Computed values

Q: What does GGA-PBE give for TaSbNbAsO₁₀ (Amm2)?
A: The density is 4.630 g/cm3, the ⟨d_NN⟩ is 1.828 Å, the cell parameter a is 6.972 Å, the length of lattice vector b is 6.994 Å, the unit-cell parameter c is 9.273 Å and the average distance from Ta to its 5 nearest neighbors is 1.923 Å.

Task: estimate the r²SCAN result for Mg₅ZnAl₄N₈ (P1).
Answer: density 3.408 g/cm3, ⟨d_NN⟩ 1.946 Å, cell parameter a 5.490 Å, length of lattice vector b 6.258 Å, unit-cell parameter c 6.261 Å and average distance from Mg to its 6 nearest neighbors 2.304 Å

Q: What does GGA-PBEsol give for Zr3WO8 (P1)?
A: The density is 7.171 g/cm3, the ⟨d_NN⟩ is 2.053 Å, the cell parameter a is 5.071 Å, the length of lattice vector b is 5.147 Å, the unit-cell parameter c is 5.290 Å and the average distance from Zr to its 7 nearest neighbors is 2.152 Å.

Task: estimate the GGA-PBEsol result for Al2WMo3 (P2/m).
Answer: density 9.593 g/cm3, ⟨d_NN⟩ 2.679 Å, cell parameter a 2.705 Å, length of lattice vector b 4.343 Å, unit-cell parameter c 7.750 Å and angle between the a and c axes of the conventional cell 91.94 degrees

Q: What does GGA-PBEsol give for Ga4Al2As5N (Pm)?
A: The density is 4.938 g/cm3, the ⟨d_NN⟩ is 2.266 Å, the cell parameter a is 6.684 Å, the length of lattice vector b is 3.855 Å, the unit-cell parameter c is 9.417 Å and the angle between the a and c axes of the conventional cell is 90.63 degrees.

Task: estimate the GGA-PBEsol result for CoNiRuSi₆ (Imm2).
Answer: density 5.345 g/cm3, ⟨d_NN⟩ 2.319 Å, cell parameter a 3.788 Å, length of lattice vector b 5.529 Å, unit-cell parameter c 11.49 Å and average distance from Ni to its 8 nearest neighbors 2.336 Å

Task: estimate the r²SCAN result for Ta₃Nb₃AsP₅ (Cm).
Answer: density 9.033 g/cm3, ⟨d_NN⟩ 2.538 Å, cell parameter a 11.95 Å, length of lattice vector b 3.338 Å, unit-cell parameter c 10.09 Å and angle between the a and c axes of the conventional cell 106.3 degrees

Q: What does GGA-PBEsol give for HfZrO₄ (Pc)?
A: The density is 8.306 g/cm3, the ⟨d_NN⟩ is 2.062 Å, the cell parameter a is 5.056 Å, the length of lattice vector b is 5.033 Å, the unit-cell parameter c is 5.243 Å and the angle between the a and c axes of the conventional cell is 90.14 degrees.

Q: What does GGA-PBE give for BaSrTi₂O₆ (Fm3̄m)?
A: The density is 5.468 g/cm3, the ⟨d_NN⟩ is 2.157 Å, the cell parameter a is 7.970 Å, the average distance from Sr to its 12 nearest neighbors is 2.818 Å and the average distance from Ba to its 12 nearest neighbors is 2.818 Å.

Task: estimate the GGA-PBEsol result for Cu₂ZnSnSe₂S₂ (P1).
Answer: density 5.260 g/cm3, ⟨d_NN⟩ 2.332 Å, cell parameter a 5.519 Å, length of lattice vector b 5.526 Å, unit-cell parameter c 6.749 Å and average distance from S to its 4 nearest neighbors 2.331 Å

Task: estimate the r²SCAN result for YScB₄ (Pmmm).
Answer: density 4.393 g/cm3, ⟨d_NN⟩ 2.087 Å, average distance from Y to its 12 nearest neighbors 2.654 Å and average distance from Sc to its 12 nearest neighbors 2.606 Å

Q: What does GGA-PBE give for LiCuTi₄S₈ (F4̄3m)?
A: The density is 3.363 g/cm3, the ⟨d_NN⟩ is 2.336 Å, the cell parameter a is 10.08 Å, the average distance from Li to its 4 nearest neighbors is 2.312 Å and the average distance from Cu to its 4 nearest neighbors is 2.271 Å.

Task: estimate the PBE+D3(BJ) result for W₃MoTeSe₇ (Pm).
Answer: density 8.772 g/cm3, ⟨d_NN⟩ 2.558 Å, cell parameter a 5.983 Å, length of lattice vector b 3.298 Å, unit-cell parameter c 12.75 Å and angle between the a and c axes of the conventional cell 92.17 degrees

Task: estimate the GGA-PBE result for spinel CdFe₂O₄.
Answer: density 5.592 g/cm3, ⟨d_NN⟩ 2.079 Å, cell parameter a 8.813 Å and average distance from Cd to its 4 nearest neighbors 2.166 Å
Experimentally, it has a density of 5.76 g/cm³ (spinel, X-ray density) and a = 8.69 Å (cF56).

Task: estimate the GGA-PBE result for Hf3Si3N8 (Imm2).
Answer: density 7.587 g/cm3, ⟨d_NN⟩ 1.886 Å, cell parameter a 5.759 Å, length of lattice vector b 6.229 Å, unit-cell parameter c 8.930 Å and average distance from Hf to its 4 nearest neighbors 2.124 Å

Task: estimate the GGA-PBEsol result for Nb₆O₃Si₂C (C2).
Answer: density 7.318 g/cm3, ⟨d_NN⟩ 2.264 Å, cell parameter a 4.380 Å, length of lattice vector b 10.73 Å, unit-cell parameter c 6.670 Å and angle between the a and c axes of the conventional cell 102.7 degrees